HSE06 ΔSCF on r2SCAN+rVV10 geometries run on am-HfO₂ with a surface OH concentration of 6.7 per nm², surface Hf atom (bonded to 6 O, and to N of the adsorbate; 3.2 Å below the adsorbate-free surface's top heavy atom) beside intact adsorbed pyridine, at a coverage of 0.84/nm² (remark: its lab check passed, but had no case like this; one small patch, and a learned potential made the glass; less sure for a transition metal in a compound) finished: Hf 4f7/2 chemical shift referenced to the substrate's own Hf 4f7/2 line = 0.28 eV